Calculated properties

* (101̄0) hexagonal Sc₈Te surface in P6̄2m, 14.5 Å thick film: r2SCAN+SOC work function 3.38 eV
* LaNi2Ga, (10-10) film, about 11 Å thick (on the ordered crystal's own axes), with Y for the outermost La: DFT (r2SCAN) work function 3.69 eV
* Zr2VN3 in Immm, (010) surface, 8.9 Å film: DFT (LDA) work function 2.80 eV
* YScRhPt in P4mm, (110) surface, 9.4 Å film: DFT-PBEsol work function 3.68 eV
* (101) tetragonal Sn₂Ta surface in I4/mcm, 8.6 Å thick film: DFT (r2SCAN) work function 4.36 eV
* Hf3Ti3GeSi2 in P-62m, (10-10) surface, 18.1 Å film: r2SCAN+D3(BJ)-ATM work function 3.89 eV
* (001) monoclinic TiHf₂C₂ surface in C2/m, 17.6 Å thick film: DFT (r2SCAN) work function 2.81 eV
* (101) tetragonal V₂La₃N₆ surface in I4/mmm, 3.8 Å thick film: r2SCAN+SOC work function 2.41 eV